Simulation summary

Compound  Symmetry  Method  Result
Rb2LiTlTe2  #72  r²SCAN+rVV10  effective mass of electrons along the crystallographic c axis 0.78 m0; electron effective mass along [010] 1.6 m0; electron m* (∥ a) 1.8 m0
C14H16  #2  r²SCAN+rVV10  conduction-band effective mass 10° off the ac-plane normal 3.8 m0; electron effective mass at 4° from the c axis 4.3 m0; electron effective mass m* along a direction tilted 5° from the reciprocal axis a* 17 m0
C7H7N13O7  #2  r²SCAN+rVV10  electron m* at 21° relative to [011] 9.3 m0; electron m* at 15° relative to [01−1] 37 m0; electron effective mass m* along a direction tilted 3° from the reciprocal axis a* 45 m0
Zr2N2Se  #164  DFT (r2SCAN)  conduction-band effective mass parallel to the ab plane 0.35 m0; effective mass of electrons along the crystallographic c axis 0.76 m0
AgGaGeS4  #82  DFT (r2SCAN)  conduction-band effective mass parallel to the ab plane 0.31 m0; effective mass of electrons along the crystallographic c axis 0.41 m0
BaAu2F12  #1  r²SCAN+rVV10  electron m* at 11° relative to [011] 2.9 m0; conduction-band effective mass 25° off the ac-plane normal 4.9 m0; electron effective mass me* at 16° from a 8.1 m0
C19H12N2O2  #20  r²SCAN+rVV10  electron m* (∥ a) 2.2 m0; effective mass of electrons along the crystallographic c axis 12 m0
AcTcO4Br  #12  DFT (r2SCAN)  electron m* (∥ a) 4.0 m0; electron effective mass along [010] 7.9 m0; electron effective mass perpendicular to the ab plane 43 m0
LiNO3  #167  DFT (r2SCAN)  conduction-band effective mass parallel to the ab plane 3.2 m0; effective mass of electrons along the crystallographic c axis 12 m0
TlMgInBr6  #149  r²SCAN+rVV10  conduction-band effective mass parallel to the ab plane 1.3 m0; effective mass of electrons along the crystallographic c axis 0.83 m0
Rb2YUTe4  #10  r²SCAN+rVV10  electron effective mass along [010] 0.28 m0; electron m* at 7° relative to [101] 0.58 m0; effective mass of electrons in the [10−1] direction 1.4 m0
NaPmIn2I6  #146  r²SCAN+rVV10  conduction-band effective mass parallel to the ab plane 3.1 m0; effective mass of electrons along the crystallographic c axis 1.7 m0
Tl2HgSnSe4  #121  r²SCAN+rVV10  conduction-band effective mass parallel to the ab plane 0.30 m0; effective mass of electrons along the crystallographic c axis 0.21 m0
Sr2ScWO6  #14  r²SCAN+U  electron effective mass along [010] 0.53 m0; electron effective mass me* at 2° from a 0.71 m0; electron effective mass at 2° from c* 13 m0
C30H30N2O16Tm2  P-1  r²SCAN+rVV10  electron m* at 5° relative to [11−1] 24 m0
C22H16Cl4CuS18  #2  r²SCAN+rVV10  effective mass of electrons at an angle of 3° to the crystallographic b axis 4.2 m0; electron effective mass at 7° from c* 27 m0
CuZn2IrO6  P21/c  DFT (r2SCAN)  electron effective mass m* along a direction tilted 14° from the reciprocal axis a* 2.1 m0; electron effective mass at 14° from the c axis 5.9 m0; electron effective mass along [010] 6.8 m0
SrI2·2H2O  C2/c  DFT (r2SCAN)  electron effective mass along [010] 0.29 m0; electron mass transverse to that direction 0.30 m0
KBiGeO4  #11  DFT (r2SCAN)  electron m* (∥ a) 0.56 m0; electron effective mass along [010] 0.94 m0; electron effective mass perpendicular to the ab plane 7.6 m0
Li2NpSnBr8  #2  r²SCAN+rVV10  electron m* at 11° relative to [1−10] 14 m0; electron m* at 10° relative to [11−1] 23 m0; electron m* at 12° relative to [111] 44 m0
Ba4WN4Cl2  #11  r²SCAN+rVV10  electron effective mass along [010] 0.65 m0; effective mass of electrons normal to the (100) plane 0.70 m0; effective mass of electrons along the crystallographic c axis 1.2 m0
C7H5NO3S  #14  r²SCAN+rVV10  electron m* (∥ a) 5.4 m0; electron effective mass along [010] 26 m0
SrYAgSe3  #62  r²SCAN+rVV10  electron effective mass along [010] 0.42 m0; effective mass of electrons along the crystallographic c axis 1.1 m0; electron m* (∥ a) 1.3 m0
CsLi2Ca2Br7  #139  r²SCAN+rVV10  conduction-band effective mass parallel to the ab plane 0.57 m0; effective mass of electrons along the crystallographic c axis 1.0 m0
RbGaPo2  #140  r²SCAN+rVV10  conduction-band effective mass parallel to the ab plane 0.27 m0; effective mass of electrons along the crystallographic c axis 0.26 m0
C3H12BN  #160  r²SCAN+rVV10  conduction-band effective mass parallel to the ab plane 1.3 m0; effective mass of electrons along the crystallographic c axis 1.6 m0
CsAlPH  #186  DFT (r2SCAN)  conduction-band effective mass parallel to the ab plane 0.37 m0; effective mass of electrons along the crystallographic c axis 0.85 m0
Rb2PdP2  #63  r²SCAN+rVV10  electron m* (∥ a) 0.64 m0; effective mass of electrons along the crystallographic c axis 1.6 m0; electron effective mass along [010] 2.8 m0
FrLiCdO2  #12  DFT (r2SCAN)  electron effective mass along [010] 0.24 m0; electron effective mass m* along a direction tilted 17° from the reciprocal axis a* 0.27 m0; electron effective mass at 17° from the c axis 0.39 m0
KZnPO4  Pna21  DFT (r2SCAN)  effective mass of electrons along the crystallographic c axis 0.48 m0; electron effective mass along [010] 0.50 m0; electron m* (∥ a) 0.54 m0
CsNa2CrO4  I-42m  r²SCAN+U  conduction-band effective mass parallel to the ab plane 6.5 m0; effective mass of electrons along the crystallographic c axis 3.5 m0
BaCa2ZnSe4  #63  r²SCAN+rVV10  electron m* (∥ a) 0.22 m0; electron effective mass along [010] 0.59 m0; effective mass of electrons along the crystallographic c axis 0.91 m0